First-principles data

Task: estimate the RPBE//rev-vdW-DF2 result for a layer of H atoms on the Al/Cu-terminated (001) facet of η2-CuAl (lattice axes ordered b < c < a) (1.23 nm² cell) (remark: not checked against measurements; lies above a mixture of thinner and denser layers in rev-vdW-DF2).
Answer: E_f per adsorbate at 10.6 nm⁻² (average, referenced to H₂(g)) 0.12 eV

Task: estimate the RPBE//rev-vdW-DF2 result for atomic nitrogen adsorbed as a layer on Ir(100) (1.19 nm² cell).
Answer: E_f per adsorbate at 0.8 nm⁻² (average, referenced to N₂(g)) 0.23 eV, E_f per adsorbate at 5.0 nm⁻² (average, referenced to N₂(g)) 0.16 eV and E_f per adsorbate at 6.7 nm⁻² (average, referenced to N₂(g)) 0.19 eV

Task: estimate the rev-vdW-DF2 result for an adlayer of CN on Al-terminated D023-ZrAl3(110) (1.47 nm² cell) (remark: not checked against measurements; the surface itself rearranges; at best metastable in rev-vdW-DF2; lies above a mixture of thinner and denser layers in rev-vdW-DF2).
Answer: average formation energy ΔE_form per adsorbed species at 5.4 adsorbates/nm², with gaseous CH₄, NH₃ and H₂ as references 2.08 eV

Task: estimate the rev-vdW-DF2 result for an adlayer of NH2 on Rh(100) (1.16 nm² cell).
Answer: mean reaction energy per adsorbate for forming the adlayer from NH₃(g) and H₂(g), at 0.9 nm⁻² -0.82 eV, mean reaction energy per adsorbate for forming the adlayer from NH₃(g) and H₂(g), at 3.4 nm⁻² -0.77 eV, mean reaction energy per adsorbate for forming the adlayer from NH₃(g) and H₂(g), at 5.2 nm⁻² -0.73 eV, mean reaction energy per adsorbate for forming the adlayer from NH₃(g) and H₂(g), at 6.9 nm⁻² -0.69 eV, mean reaction energy per adsorbate for forming the adlayer from NH₃(g) and H₂(g), at 8.6 nm⁻² -0.51 eV and mean reaction energy per adsorbate for forming the adlayer from NH₃(g) and H₂(g), at 10.3 nm⁻² -0.35 eV